{"formula": "P42/nmc HfO2 containing 6.25 cation% Al, 6.25 cation% Y and compensating vacancies on 3.12% of O sites", "case": "fully relaxed, single Hf28Al2Y2O62 SQS", "xc": "DFT-PBEsol", "remark": "not checked against measurements; the tetragonal cell is distorted, and is tetragonal only on average", "mean high-frequency relative permittivity": 4.94}
{"formula": "α-quartz SiO2", "sg": "P3221", "case": "Sn on Si's site next to interstitial O, charge +2, spin 1, about C1 symmetry, nucleus: O with 2 Si at 1.57 to 1.65 Å, 3.43 Å from the atom with the most spin", "xc": "DD-PBE0 on HSE06 geometries", "isotropic hyperfine parameter a for ¹⁷O [MHz]": -3.55, "¹⁷O anisotropic HFCC A_aniso (A∥ = A_iso + 2A_aniso) [MHz]": -1.35, "¹⁷O quadrupolar coupling constant CQ [MHz]": -5.16, "local spin population from Voronoi analysis [electrons]": 0.012}